[HSE06 ΔSCF on r2SCAN+rVV10 geometries] amorphous SiO2 surface with Si-CH3 species at an areal density of 4.1 nm⁻², C atom (in a molecule with no bond to the surface; bonded to 3 F and C; one of 2 alike) of intact adsorbed hexafluoroacetylacetone (enol), θ = 0.69 nm⁻² (remark: not checked against measurements; one small patch, and a learned potential made the glass; at best metastable, as a reacted form is lower): core-level C 1s binding-energy shift (relative to C bonded to 3 F and C in gaseous Hhfac, a mean over 2 such atoms) = -1.33 eV
[r2SCAN ΔSCF on r2SCAN+rVV10 geometries] a-InGaZnO4 with OH coverage of 6.9 nm⁻², C atom (in C2H7OSn; bonded to 3 H and Sn; one of 2 alike) of the adsorbed product of the step O-SnMe3* + H2O → O-SnMe2(OH)* + CH4 (earlier: SnMe4 binds at O-H and loses Me as CH4), θ = 0.86 nm⁻² (remark: not checked against measurements; one small patch, and a learned potential made the glass; the surface is metastable, as it has a lower form; the product may have lower forms): core-level C 1s binding-energy shift (relative to C bonded to 3 H and Sn in gaseous SnMe4) = -0.16 eV, initial-state part of the C 1s shift (relative to C bonded to 3 H and Sn in gaseous SnMe4) = 0.93 eV, final-state (screening) part of the C 1s shift (relative to C bonded to 3 H and Sn in gaseous SnMe4) = -1.09 eV
[HSE06 ΔSCF on r2SCAN+rVV10 geometries] clean m-HfO2(-111), C atom (bonded to 3 H and Pt; one of 2 alike) of intact adsorbed Pt(MeCp)Me3, θ = 0.76 nm⁻² (remark: not checked against measurements): core-level C 1s binding-energy shift (relative to C bonded to 3 H and Pt in gaseous Pt(MeCp)Me3) = 0.05 eV
[r2SCAN ΔSCF on r2SCAN+rVV10 geometries] clean cubic TaN(100) in a distorted geometry, C atom (bonded to H and 2 C, and to Ta of the surface; one of 2 alike) of intact adsorbed thiophene, θ = 0.65 nm⁻² (remark: not checked against measurements; the thin slab distorts; the surface is metastable, as it has a lower form; the slab is probably too thin, so it may be 0.4 eV off): core-level C 1s binding-energy shift (relative to C bonded to H and 2 C in gaseous thiophene, after adding the adsorbate-free surface's work function) = -2.35 eV, initial-state part of the C 1s shift (relative to C bonded to H and 2 C in gaseous thiophene, after adding the adsorbate-free surface's work function) = 0.52 eV, final-state (screening) part of the C 1s shift (relative to C bonded to H and 2 C in gaseous thiophene, after adding the adsorbate-free surface's work function) = -2.87 eV
[r2SCAN ΔSCF on r2SCAN+rVV10 geometries] bare Ir(111), C atom (in C8H20N2Si; bonded to N and 3 C; C-N 1.49 Å, C-C 1.53 Å) of reacted SiH2(NHtBu)2 (split into C8H20N2Si (on Ir) and 2 × H (on Ir)), coverage 0.63 per nm² (remark: not checked against measurements; other products may be lower; a charge-transfer final state, so the main line may lie higher): core-level C 1s binding-energy shift (relative to C bonded to N and 3 C in gaseous SiH2(NHtBu)2, after adding the adsorbate-free surface's work function) = -0.14 eV, final-state (screening) part of the C 1s shift (relative to C bonded to N and 3 C in gaseous SiH2(NHtBu)2, after adding the adsorbate-free surface's work function) = -1.58 eV
[PBEsol ΔSCF on r2SCAN+rVV10 geometries] GaN(10-10) (clean surface), C atom (in C5HF6O2; bonded to H and 2 C) of reacted hexafluoroacetylacetone (enol) (split into C5HF6O2 (on Ga and N) and H (on N)), θ = 1.01 nm⁻² (remark: not checked against measurements; other products may be lower): core-level C 1s binding-energy shift (relative to C bonded to H and 2 C in gaseous Hhfac) = -2.33 eV
[PBEsol ΔSCF on r2SCAN+rVV10 geometries] clean Ag(111) surface, C atom (in C2H5; bonded to 2 H and C, and to Ag of the surface) of the adsorbed product of the step ZnEt2 → ZnEt* + Et*, θ = 0.87 nm⁻² (remark: not checked against measurements; the product may have lower forms): core-level C 1s binding-energy shift (relative to C bonded to 3 H and C in gaseous ZnEt2, after adding the adsorbate-free surface's work function) = -2.94 eV
[RPBE ΔSCF on r2SCAN+rVV10 geometries] clean Ru(0001) surface, C atom (bonded to 3 H and C; C-C 1.51 Å) of intact adsorbed (3-aminopropyl)triethoxysilane, θ = 0.63 nm⁻² (remark: not checked against measurements; a charge-transfer final state, so the main line may lie higher): core-level C 1s binding-energy shift (relative to C bonded to 3 H and C in gaseous APTES, after adding the adsorbate-free surface's work function) = 1.03 eV
[r2SCAN ΔSCF on r2SCAN+rVV10 geometries] a-Al2O3 (7.2 F/nm²), C atom (bonded to 3 H and Al; one of 2 alike) of intact adsorbed AlMe2(OiPr), θ = 0.90 nm⁻² (remark: not checked against measurements; one small patch, and a learned potential made the glass; the surface is metastable, as it has a lower form; a bond of the surface opens): core-level C 1s binding-energy shift (relative to C bonded to 3 H and Al in gaseous AlMe2(OiPr)) = -0.46 eV, initial-state part of the C 1s shift (relative to C bonded to 3 H and Al in gaseous AlMe2(OiPr)) = 0.30 eV, final-state (screening) part of the C 1s shift (relative to C bonded to 3 H and Al in gaseous AlMe2(OiPr)) = -0.76 eV
[HSE06 ΔSCF] SiO2 on polar 4H-SiC surfaces, C atom (bonded to 1 H at 1.09 Å and 3 Si at 1.85 to 1.86 Å; bonded to the added H; 3.9 Å into the 4H-SiC from the interface at the Si face (0001) of 4H-SiC) at a Si vacancy with added 2 H (charge -2; 3.4 Å into the 4H-SiC from the interface at the Si face (0001) of 4H-SiC) in a stack (remark: atoms' shifts narrowly missed their lab check; one small model of the interface): core-level C 1s binding-energy shift (relative to the same atom without the defect) = -1.01 eV
[PBEsol ΔSCF on r2SCAN+rVV10 geometries] clean Pt(111) surface, C atom (bonded to H and 2 C, and to Pt of the surface; one of 5 alike) of intact adsorbed aniline, θ = 0.94 nm⁻² (remark: not checked against measurements): core-level C 1s binding-energy shift (relative to C bonded to H and 2 C in gaseous aniline, a mean over 5 such atoms, after adding the adsorbate-free surface's work function) = 0.38 eV
[PBEsol ΔSCF on r2SCAN+rVV10 geometries] (0001) surface of β-Si3N4 with NH2 and NH coverages of 6.0 and 6.0 nm⁻², C atom (in C6H23HfN6Ti; bonded to 3 H and N; one of 6 alike) of the adsorbed product of the step Hf-N-H* + Ti(NMe2)4 → Hf-N-Ti(NMe2)3* + HNMe2 (earlier: HfCl4 binds at N-H and loses Cl as HCl, then NH3 replaces the grafted group's Cl with NH2, releasing HCl (three times)), θ = 0.67 nm⁻² (remark: not checked against measurements; the product may have lower forms): core-level C 1s binding-energy shift (relative to C bonded to 3 H and N in gaseous Ti(NMe2)4, a mean over 8 such atoms) = -1.82 eV
[PBEsol ΔSCF on r2SCAN+rVV10 geometries] pristine (10-10)-oriented slab of wurtzite-phase ZnO, C atom (in CHO2; bonded to H and 2 O) of reacted HCOOH (split into CHO2 (on Zn) and H (on O)), θ = 0.75 nm⁻² (remark: not checked against measurements; other products may be lower; less sure, as electrons probably drifted into a level that the hole pulls down): core-level C 1s binding-energy shift (relative to C bonded to H and 2 O in gaseous HCOOH) = -2.19 eV
[r2SCAN ΔSCF on r2SCAN+rVV10 geometries] AlN(10-10) (clean surface), C atom (bonded to 3 H and C; one of 2 alike) of intact adsorbed iPrOH, θ = 1.08 nm⁻² (remark: not checked against measurements; at best metastable, as a reacted form is lower): core-level C 1s binding-energy shift (relative to C bonded to 3 H and C in gaseous iPrOH, a mean over 2 such atoms) = -0.07 eV, initial-state part of the C 1s shift (relative to C bonded to 3 H and C in gaseous iPrOH, a mean over 2 such atoms) = 1.23 eV, final-state (screening) part of the C 1s shift (relative to C bonded to 3 H and C in gaseous iPrOH, a mean over 2 such atoms) = -1.30 eV
[r2SCAN ΔSCF on r2SCAN+rVV10 geometries] bare TiN(100), C atom (in C6H14N; bonded to 3 H and C; one of 4 alike) of the adsorbed product of the step SiH3* → SiH2* + H* (earlier: SiH3(NiPr2) dissociates at its bond to NiPr2), coverage 0.86 per nm² (remark: not checked against measurements; the product may have lower forms; the hole is probably overscreened in this small cell): core-level C 1s binding-energy shift (relative to C bonded to 3 H and C in gaseous SiH3(NiPr2), after adding the adsorbate-free surface's work function) = -2.10 eV, final-state (screening) part of the C 1s shift (relative to C bonded to 3 H and C in gaseous SiH3(NiPr2), after adding the adsorbate-free surface's work function) = -1.65 eV
[r2SCAN ΔSCF on r2SCAN+rVV10 geometries] bare (010) face of beta-Ga2O3, C atom (in CH3; bonded to 3 H, and to Ga of the surface) of reacted AlMe3 (split into C2H6Al (on Ga and O) and CH3 (on Ga)), θ = 0.73 nm⁻² (remark: not checked against measurements; the surface is metastable, as it has a lower form; other products may be lower): core-level C 1s binding-energy shift (relative to C bonded to 3 H and Al in gaseous AlMe3) = -0.18 eV, initial-state part of the C 1s shift (relative to C bonded to 3 H and Al in gaseous AlMe3) = 1.23 eV, final-state (screening) part of the C 1s shift (relative to C bonded to 3 H and Al in gaseous AlMe3) = -1.41 eV